amorphous indium gallium zinc oxide with an atomic ratio of In:Ga:Zn = 1:4:1, O atom (bonded to 1 In, 1 Ga and 1 Zn; 2.71 Å from the defect) at interstitial H (charge -1; as H on metal; nearest metals Zn at 1.8 Å, In at 1.9 Å, Ga at 2.9 Å, Zn at 2.9 Å and In at 3.1 Å) / DFT-r2SCAN (remark: not checked against measurements; a learned potential made the glass; usually not the lowest form at this charge; without the cell's charged background, about 0.2 eV higher per unit of positive charge; with the core hole its sign may differ) / O 1s binding energy shift in the initial-state approximation, relative to the O mean in the pristine film: -0.30 eV / initial-state contribution to the O 1s binding energy shift, referenced to the same atom with no defect present: -0.03 eV
amorphous gallium-zinc oxide (5:1 Ga:Zn), O atom (bonded to 3 Ga and 1 Zn; 3.32 Å from the defect) at an O vacancy (charge +2; the missing O was bonded to 3 Ga; nearest metals Ga at 2.2 Å, Ga at 2.5 Å, Ga at 2.6 Å, Ga at 3.1 Å and Zn at 3.1 Å) / DFT-r2SCAN (remark: not checked against measurements; a learned potential made the glass; without the cell's charged background, about 0.2 eV higher per unit of positive charge; with the core hole its sign may differ) / O 1s binding energy shift in the initial-state approximation, relative to the O mean in the pristine film: 0.21 eV / initial-state contribution to the O 1s binding energy shift, referenced to the same atom with no defect present: 0.38 eV
amorphous indium gallium zinc oxide with an atomic ratio of In:Ga:Zn = 2:3:1, O atom (neighbours Ga at 1.84 Å (which has 4 O), Ga at 1.95 Å (4 O), In at 2.12 Å (6 O); 2.35 Å from the defect) at interstitial H (charge -1; as H on metal; nearest metals Zn at 1.6 Å, Ga at 1.7 Å, Ga at 3.2 Å, Ga at 3.5 Å and Zn at 3.6 Å) / DFT-r2SCAN (remark: not checked against measurements; a learned potential made the glass; usually not the lowest form at this charge; without the cell's charged background, about 0.2 eV higher per unit of positive charge; with the core hole its sign may differ) / O 1s binding energy shift in the initial-state approximation, relative to the O mean in the pristine film: -0.52 eV / initial-state contribution to the O 1s binding energy shift, referenced to the same atom with no defect present: -0.77 eV
amorphous indium gallium zinc oxide with an atomic ratio of In:Ga:Zn = 3:2:1, O atom (neighbours Ga at 1.88 Å (which has 4 O), Ga at 1.92 Å (4 O), In at 2.21 Å (5 O), In at 2.38 Å (5 O); 2.46 Å from the defect) at an O vacancy holding one H (charge +1; as H on metal; the missing O was bonded to 1 In, 2 Ga and 1 Zn; nearest metals Ga at 1.9 Å, In at 2.4 Å, Zn at 2.5 Å, Ga at 2.6 Å and Ga at 3.5 Å) / DFT-r2SCAN (remark: not checked against measurements; a learned potential made the glass; without the cell's charged background, about 0.2 eV higher per unit of positive charge; with the core hole its sign may differ) / O 1s binding energy shift in the initial-state approximation, relative to the O mean in the pristine film: 1.28 eV / initial-state contribution to the O 1s binding energy shift, referenced to the same atom with no defect present: 0.67 eV
amorphous gallium-zinc oxide (1:2 Ga:Zn), O atom (bonded to 1 Ga and 3 Zn; 3.75 Å from the defect) at an O vacancy (charge 0; the missing O was bonded to 1 Ga and 2 Zn; nearest metals Ga at 1.5 Å, Zn at 1.5 Å, Zn at 2.1 Å, Ga at 3.2 Å and Zn at 3.4 Å) / DFT-r2SCAN (remark: not checked against measurements; a learned potential made the glass; with the core hole its sign may differ) / O 1s binding energy shift in the initial-state approximation, relative to the O mean in the pristine film: -0.01 eV / initial-state contribution to the O 1s binding energy shift, referenced to the same atom with no defect present: -0.01 eV
amorphous indium-zinc oxide (5:1 In:Zn), O atom (bonded to 3 In; 3.87 Å from the defect) at an O vacancy holding two H (charge 0; as two H on metals; the missing O was bonded to 2 In and 1 Zn; nearest metals Zn at 1.9 Å, In at 2.2 Å, In at 2.4 Å, Zn at 3.2 Å and In at 3.4 Å) / DFT-r2SCAN (remark: not checked against measurements; a learned potential made the glass; the structure isn't a minimum in HSE06; with the core hole its sign may differ) / O 1s binding energy shift in the initial-state approximation, relative to the O mean in the pristine film: -0.06 eV / initial-state contribution to the O 1s binding energy shift, referenced to the same atom with no defect present: 0.22 eV
amorphous gallium-zinc oxide (1:1 Ga:Zn), O atom (bonded to 2 Ga and 2 Zn; to 2 Ga and 1 Zn without the defect; 2.91 Å from the defect) at an O vacancy holding two H (charge +2; as one H on metal and a hydroxyl; the missing O was bonded to 2 Ga and 1 Zn; nearest metals Ga at 1.5 Å, Zn at 2.4 Å, Ga at 2.5 Å, Zn at 3.1 Å and Zn at 3.3 Å) / DFT-r2SCAN (remark: not checked against measurements; a learned potential made the glass; without the cell's charged background, about 0.2 eV higher per unit of positive charge; with the core hole its sign may differ) / O 1s binding energy shift in the initial-state approximation, relative to the O mean in the pristine film: 0.22 eV / initial-state contribution to the O 1s binding energy shift, referenced to the same atom with no defect present: 0.67 eV
amorphous In-Ga oxide (In:Ga = 1:1), O atom (bonded to 1 In and 2 Ga; 3.19 Å from the defect) at an O vacancy holding two H (charge +2; as one H on metal and a hydroxyl; the missing O was bonded to 3 Ga; nearest metals Ga at 1.9 Å, Ga at 2.0 Å, Ga at 2.4 Å, In at 3.3 Å and Ga at 3.3 Å) / DFT-r2SCAN (remark: not checked against measurements; a learned potential made the glass; without the cell's charged background, about 0.2 eV higher per unit of positive charge; with the core hole its sign may differ) / O 1s binding energy shift in the initial-state approximation, relative to the O mean in the pristine film: -0.26 eV / initial-state contribution to the O 1s binding energy shift, referenced to the same atom with no defect present: 0.07 eV
amorphous In-Ga-Zn oxide (In:Ga:Zn = 4:1:1), O atom (bonded to 3 In and 1 Zn; 3.87 Å from the defect) at interstitial H (charge -1; as H on metal; nearest metals In at 1.8 Å, In at 3.1 Å, In at 3.4 Å, In at 3.5 Å and In at 3.5 Å) / DFT-r2SCAN (remark: not checked against measurements; a learned potential made the glass; usually not the lowest form at this charge; without the cell's charged background, about 0.2 eV higher per unit of positive charge; with the core hole its sign may differ) / O 1s binding energy shift in the initial-state approximation, relative to the O mean in the pristine film: -0.11 eV / initial-state contribution to the O 1s binding energy shift, referenced to the same atom with no defect present: -0.06 eV
amorphous Ga$_{2}$O$_{3}$, O atom (bonded to 3 Ga; 3.10 Å from the defect) at interstitial H (charge +1; as a hydroxyl; nearest metals Ga at 2.4 Å, Ga at 2.4 Å, Ga at 2.8 Å, Ga at 3.0 Å and Ga at 3.3 Å) / DFT-r2SCAN (remark: not checked against measurements; a learned potential made the glass; without the cell's charged background, about 0.2 eV higher per unit of positive charge; with the core hole its sign may differ) / O 1s binding energy shift in the initial-state approximation, relative to the O mean in the pristine film: 0.07 eV / initial-state contribution to the O 1s binding energy shift, referenced to the same atom with no defect present: 0.09 eV
amorphous indium-zinc oxide (1:1 In:Zn), O atom (bonded to 2 In and 1 Zn; to 3 In and 1 Zn without the defect; 3.04 Å from the defect) at an O vacancy holding one H (charge -1; as H on metal; the missing O was bonded to 3 In; nearest metals In at 2.1 Å, In at 2.2 Å, In at 2.3 Å, Zn at 3.1 Å and Zn at 3.2 Å) / DFT-r2SCAN (remark: not checked against measurements; a learned potential made the glass; it may ionize in a larger cell; metals trap two of the electrons, and in HSE06 such forms are almost never as stable as charge +1; without the cell's charged background, about 0.2 eV higher per unit of positive charge; with the core hole its sign may differ) / O 1s binding energy shift in the initial-state approximation, relative to the O mean in the pristine film: -0.01 eV / initial-state contribution to the O 1s binding energy shift, referenced to the same atom with no defect present: -0.08 eV
amorphous indium gallium zinc oxide with an atomic ratio of In:Ga:Zn = 2:1:1, O atom (bonded to 3 In and 1 Zn; 3.08 Å from the defect) at interstitial H (charge -1; as H on metal; nearest metals In at 1.8 Å, In at 2.7 Å, Zn at 2.8 Å, Zn at 2.9 Å and Zn at 3.5 Å) / DFT-r2SCAN (remark: not checked against measurements; a learned potential made the glass; usually not the lowest form at this charge; without the cell's charged background, about 0.2 eV higher per unit of positive charge; with the core hole its sign may differ) / O 1s binding energy shift in the initial-state approximation, relative to the O mean in the pristine film: 0.38 eV / initial-state contribution to the O 1s binding energy shift, referenced to the same atom with no defect present: 0.10 eV
amorphous indium-gallium oxide (1:2 In:Ga), O atom (bonded to 1 In and 2 Ga; 2.66 Å from the defect) at an O vacancy holding one H (charge -1; as H on metal; the missing O was bonded to 3 Ga; nearest metals Ga at 1.6 Å, Ga at 2.1 Å, Ga at 2.9 Å, In at 3.1 Å and In at 3.4 Å) / DFT-r2SCAN (remark: not checked against measurements; a learned potential made the glass; metals trap two of the electrons, and in HSE06 such forms are almost never as stable as charge +1; includes a lasting rearrangement of the glass; without the cell's charged background, about 0.2 eV higher per unit of positive charge; with the core hole its sign may differ) / O 1s binding energy shift in the initial-state approximation, relative to the O mean in the pristine film: 0.01 eV / initial-state contribution to the O 1s binding energy shift, referenced to the same atom with no defect present: 0.00 eV
amorphous indium-gallium oxide (2:1 In:Ga), O atom (bonded to 3 In and 1 Ga; 2.74 Å from the defect) at an O vacancy (charge 0; the missing O was bonded to 3 In and 1 Ga; nearest metals In at 2.0 Å, In at 2.1 Å, In at 2.1 Å, Ga at 2.3 Å and Ga at 4.0 Å) / DFT-r2SCAN (remark: not checked against measurements; a learned potential made the glass; it may ionize in a larger cell; with the core hole its sign may differ) / O 1s binding energy shift in the initial-state approximation, relative to the O mean in the pristine film: 0.43 eV / initial-state contribution to the O 1s binding energy shift, referenced to the same atom with no defect present: 0.16 eV
amorphous indium gallium zinc oxide with an atomic ratio of In:Ga:Zn = 2:1:3, O atom (bonded to 2 In and 1 Zn; to 3 In and 1 Zn without the defect; 3.57 Å from the defect) at an O vacancy (charge 0; the missing O was bonded to 2 In and 1 Zn; nearest metals Zn at 1.3 Å, In at 2.1 Å, In at 2.2 Å, Ga at 2.9 Å and Ga at 3.0 Å) / DFT-r2SCAN (remark: not checked against measurements; a learned potential made the glass; with the core hole its sign may differ) / O 1s binding energy shift in the initial-state approximation, relative to the O mean in the pristine film: -0.25 eV / initial-state contribution to the O 1s binding energy shift, referenced to the same atom with no defect present: -0.21 eV
amorphous In-Ga-Zn oxide (In:Ga:Zn = 1:1:4), O atom (bonded to 2 Ga and 1 Zn; 3.04 Å from the defect) at an O vacancy with one H 3.4 Å away (charge -1; as H on metal; the missing O was bonded to 1 Ga and 2 Zn; the metals nearest to the vacant site are Zn at 1.6 Å, Zn at 1.7 Å, Zn at 2.1 Å, Zn at 2.2 Å and Zn at 3.3 Å) / DFT-r2SCAN (remark: not checked against measurements; a learned potential made the glass; it may ionize in a larger cell; metals trap two of the electrons, and in HSE06 such forms are almost never as stable as charge +1; includes a lasting rearrangement of the glass; without the cell's charged background, about 0.2 eV higher per unit of positive charge; with the core hole its sign may differ) / O 1s binding energy shift in the initial-state approximation, relative to the O mean in the pristine film: 0.13 eV / initial-state contribution to the O 1s binding energy shift, referenced to the same atom with no defect present: -0.01 eV
amorphous In-Ga-Zn oxide (In:Ga:Zn = 3:1:1), O atom (bonded to 2 In and 1 Ga; to 3 In and 1 Ga without the defect; 3.18 Å from the defect) at interstitial H (charge +1; as a hydroxyl; nearest metals Zn at 2.3 Å, Zn at 2.5 Å, In at 2.6 Å, In at 2.8 Å and In at 2.8 Å) / DFT-r2SCAN (remark: not checked against measurements; a learned potential made the glass; includes a lasting rearrangement of the glass; without the cell's charged background, about 0.2 eV higher per unit of positive charge; with the core hole its sign may differ) / O 1s binding energy shift in the initial-state approximation, relative to the O mean in the pristine film: 0.19 eV / initial-state contribution to the O 1s binding energy shift, referenced to the same atom with no defect present: -0.34 eV
amorphous indium-gallium oxide (1:5 In:Ga), O atom (neighbours Ga at 1.82 Å (which has 4 O), Ga at 1.89 Å (4 O), Ga at 2.12 Å (5 O); 2.59 Å from the defect) at an O vacancy (charge 0; the missing O was bonded to 3 Ga; nearest metals Ga at 1.4 Å, Ga at 1.7 Å, Ga at 2.1 Å, Ga at 3.1 Å and Ga at 3.6 Å) / DFT-r2SCAN (remark: not checked against measurements; a learned potential made the glass; with the core hole its sign may differ) / O 1s binding energy shift in the initial-state approximation, relative to the O mean in the pristine film: -0.19 eV / initial-state contribution to the O 1s binding energy shift, referenced to the same atom with no defect present: 0.36 eV
amorphous In$_{2}$O$_{3}$, O atom (bonded to 4 In; 3.78 Å from the defect) at two interstitial H from a split H2 (charge 0; as one H on metal and a hydroxyl; the metals nearest to either H are In at 1.7 Å, In at 2.7 Å, In at 2.8 Å, In at 2.9 Å and In at 3.2 Å) / DFT-r2SCAN (remark: not checked against measurements; a learned potential made the glass; includes a lasting rearrangement of the glass; with the core hole its sign may differ) / O 1s binding energy shift in the initial-state approximation, relative to the O mean in the pristine film: 0.31 eV / initial-state contribution to the O 1s binding energy shift, referenced to the same atom with no defect present: -0.12 eV
amorphous indium-zinc oxide (1:2 In:Zn), O atom (bonded to 2 In and 2 Zn; 3.29 Å from the defect) at interstitial H (charge -1; as H on metal; nearest metals Zn at 1.6 Å, Zn at 1.7 Å, Zn at 3.2 Å, Zn at 3.2 Å and Zn at 3.2 Å) / DFT-r2SCAN (remark: not checked against measurements; a learned potential made the glass; usually not the lowest form at this charge; without the cell's charged background, about 0.2 eV higher per unit of positive charge; with the core hole its sign may differ) / O 1s binding energy shift in the initial-state approximation, relative to the O mean in the pristine film: -0.17 eV / initial-state contribution to the O 1s binding energy shift, referenced to the same atom with no defect present: -0.04 eV
amorphous indium-zinc oxide (2:1 In:Zn), O atom (bonded to 2 In and 2 Zn; 3.85 Å from the defect) at interstitial H (charge +1; as a hydroxyl; nearest metals Zn at 2.4 Å, In at 2.6 Å, In at 2.7 Å, In at 2.7 Å and Zn at 3.0 Å) / DFT-r2SCAN (remark: not checked against measurements; a learned potential made the glass; includes a lasting rearrangement of the glass; without the cell's charged background, about 0.2 eV higher per unit of positive charge; with the core hole its sign may differ) / O 1s binding energy shift in the initial-state approximation, relative to the O mean in the pristine film: -0.26 eV / initial-state contribution to the O 1s binding energy shift, referenced to the same atom with no defect present: 0.02 eV
amorphous In-Ga oxide (In:Ga = 3:1), O atom (bonded to 4 In; 3.83 Å from the defect) at interstitial H (charge -1; as a hydroxyl; nearest metals Ga at 2.3 Å, In at 2.4 Å, Ga at 2.6 Å, In at 2.6 Å and In at 3.4 Å) / DFT-r2SCAN (remark: not checked against measurements; a learned potential made the glass; it may ionize in a larger cell; metals trap two of the electrons, and in HSE06 such forms are almost never as stable as charge +1; without the cell's charged background, about 0.2 eV higher per unit of positive charge; with the core hole its sign may differ) / O 1s binding energy shift in the initial-state approximation, relative to the O mean in the pristine film: 0.01 eV / initial-state contribution to the O 1s binding energy shift, referenced to the same atom with no defect present: 0.10 eV
InGaZnO$_{4}$ in a low-density amorphous state at 4.75 g/cm³, O atom (bonded to 2 In and 1 Ga; 3.50 Å from the defect) at an O vacancy with one H 4.3 Å away (charge +1; as H on metal; the missing O was bonded to 2 In and 1 Ga; the metals nearest to the vacant site are Ga at 1.9 Å, In at 2.4 Å, In at 2.9 Å, Zn at 3.3 Å and Zn at 4.0 Å) / DFT-r2SCAN (remark: not checked against measurements; a learned potential made the glass; without the cell's charged background, about 0.2 eV higher per unit of positive charge; with the core hole its sign may differ) / O 1s binding energy shift in the initial-state approximation, relative to the O mean in the pristine film: 0.11 eV / initial-state contribution to the O 1s binding energy shift, referenced to the same atom with no defect present: 0.17 eV
amorphous gallium-zinc oxide (2:1 Ga:Zn), O atom (bonded to 3 Ga; 2.77 Å from the defect) at an O vacancy holding one H (charge -1; as H on metal; the missing O was bonded to 3 Ga; nearest metals Ga at 1.5 Å, Ga at 1.7 Å, Ga at 2.1 Å, Zn at 3.6 Å and Ga at 3.6 Å) / DFT-r2SCAN (remark: not checked against measurements; a learned potential made the glass; metals trap two of the electrons; without the cell's charged background, about 0.2 eV higher per unit of positive charge; with the core hole its sign may differ) / O 1s binding energy shift in the initial-state approximation, relative to the O mean in the pristine film: 0.31 eV / initial-state contribution to the O 1s binding energy shift, referenced to the same atom with no defect present: -0.23 eV
amorphous In-Zn oxide (In:Zn = 1:3), O atom (bonded to 1 In and 3 Zn; 3.47 Å from the defect) at an O vacancy (charge 0; the missing O was bonded to 4 Zn; nearest metals Zn at 1.6 Å, Zn at 1.8 Å, Zn at 1.9 Å, Zn at 2.1 Å and Zn at 3.5 Å) / DFT-r2SCAN (remark: not checked against measurements; a learned potential made the glass; with the core hole its sign may differ) / O 1s binding energy shift in the initial-state approximation, relative to the O mean in the pristine film: -0.11 eV / initial-state contribution to the O 1s binding energy shift, referenced to the same atom with no defect present: -0.05 eV
amorphous In-Ga-Zn oxide (In:Ga:Zn = 1:1:2), O atom (neighbours Zn at 1.98 Å (which has 4 O), Zn at 2.00 Å (4 O), In at 2.15 Å (5 O), In at 2.25 Å (6 O); 2.56 Å from the defect) at an O vacancy (charge 0; the missing O was bonded to 1 In and 2 Zn; nearest metals Zn at 1.6 Å, Zn at 1.6 Å, In at 2.1 Å, Zn at 2.8 Å and In at 3.0 Å) / DFT-r2SCAN (remark: not checked against measurements; a learned potential made the glass; with the core hole its sign may differ) / O 1s binding energy shift in the initial-state approximation, relative to the O mean in the pristine film: -0.42 eV / initial-state contribution to the O 1s binding energy shift, referenced to the same atom with no defect present: 0.23 eV
amorphous indium gallium zinc oxide with an atomic ratio of In:Ga:Zn = 5:1:3, O atom (bonded to 1 In and 3 Zn; 3.84 Å from the defect) at an O vacancy holding one H (charge -1; as H on metal; the missing O was bonded to 3 In and 1 Zn; nearest metals In at 2.0 Å, In at 2.0 Å, Zn at 2.3 Å, In at 2.5 Å and In at 3.7 Å) / DFT-r2SCAN (remark: not checked against measurements; a learned potential made the glass; it may ionize in a larger cell; metals trap two of the electrons, and in HSE06 such forms are almost never as stable as charge +1; without the cell's charged background, about 0.2 eV higher per unit of positive charge; with the core hole its sign may differ) / O 1s binding energy shift in the initial-state approximation, relative to the O mean in the pristine film: -0.12 eV / initial-state contribution to the O 1s binding energy shift, referenced to the same atom with no defect present: -0.03 eV
amorphous indium gallium zinc oxide with an atomic ratio of In:Ga:Zn = 5:1:6, O atom (bonded to 1 In and 3 Zn; 3.03 Å from the defect) at an O vacancy holding two H (charge 0; as two H on metals; the missing O was bonded to 4 Zn; nearest metals Zn at 1.9 Å, Zn at 1.9 Å, Zn at 1.9 Å, Zn at 2.2 Å and Ga at 3.5 Å) / DFT-r2SCAN (remark: not checked against measurements; a learned potential made the glass; with the core hole its sign may differ) / O 1s binding energy shift in the initial-state approximation, relative to the O mean in the pristine film: 0.10 eV / initial-state contribution to the O 1s binding energy shift, referenced to the same atom with no defect present: -0.11 eV
amorphous indium gallium zinc oxide with an atomic ratio of In:Ga:Zn = 1:3:6, O atom (bonded to 1 Ga and 3 Zn; 3.33 Å from the defect) at an O vacancy holding one H (charge +1; as H on metal; the missing O was bonded to 2 Ga and 2 Zn; nearest metals Zn at 1.8 Å, Ga at 1.9 Å, Ga at 2.4 Å, Zn at 2.4 Å and Ga at 3.5 Å) / DFT-r2SCAN (remark: not checked against measurements; a learned potential made the glass; without the cell's charged background, about 0.2 eV higher per unit of positive charge; with the core hole its sign may differ) / O 1s binding energy shift in the initial-state approximation, relative to the O mean in the pristine film: 0.12 eV / initial-state contribution to the O 1s binding energy shift, referenced to the same atom with no defect present: 0.17 eV
amorphous gallium-zinc oxide (1:5 Ga:Zn), O atom (bonded to 4 Zn; 3.54 Å from the defect) at an O vacancy holding one H (charge -1; as H on metal; the missing O was bonded to 4 Zn; nearest metals Zn at 1.6 Å, Zn at 1.7 Å, Zn at 1.7 Å, Zn at 2.2 Å and Zn at 3.5 Å) / DFT-r2SCAN (remark: not checked against measurements; a learned potential made the glass; metals trap two of the electrons, and in HSE06 such forms are almost never as stable as charge +1; without the cell's charged background, about 0.2 eV higher per unit of positive charge; with the core hole its sign may differ) / O 1s binding energy shift in the initial-state approximation, relative to the O mean in the pristine film: 0.01 eV / initial-state contribution to the O 1s binding energy shift, referenced to the same atom with no defect present: -0.15 eV
amorphous In-Ga-Zn oxide (In:Ga:Zn = 2:1:2), O atom (bonded to 2 In and 1 Ga; 3.50 Å from the defect) at an O vacancy (charge 0; the missing O was bonded to 1 In, 1 Ga and 1 Zn; nearest metals Ga at 1.6 Å, In at 1.6 Å, Zn at 2.0 Å, In at 3.3 Å and Zn at 3.4 Å) / DFT-r2SCAN (remark: not checked against measurements; a learned potential made the glass; with the core hole its sign may differ) / O 1s binding energy shift in the initial-state approximation, relative to the O mean in the pristine film: -0.22 eV / initial-state contribution to the O 1s binding energy shift, referenced to the same atom with no defect present: 0.03 eV
amorphous indium gallium zinc oxide with an atomic ratio of In:Ga:Zn = 3:1:2, O atom (bonded to 3 In and 2 Zn; 4.00 Å from the defect) at an O vacancy holding one H (charge -1; as H on metal; the missing O was bonded to 1 In and 2 Zn; nearest metals Zn at 1.8 Å, In at 1.9 Å, Zn at 1.9 Å, In at 3.1 Å and Ga at 3.5 Å) / DFT-r2SCAN (remark: not checked against measurements; a learned potential made the glass; it may ionize in a larger cell; metals trap two of the electrons, and in HSE06 such forms are almost never as stable as charge +1; without the cell's charged background, about 0.2 eV higher per unit of positive charge; with the core hole its sign may differ) / O 1s binding energy shift in the initial-state approximation, relative to the O mean in the pristine film: -0.01 eV / initial-state contribution to the O 1s binding energy shift, referenced to the same atom with no defect present: -0.15 eV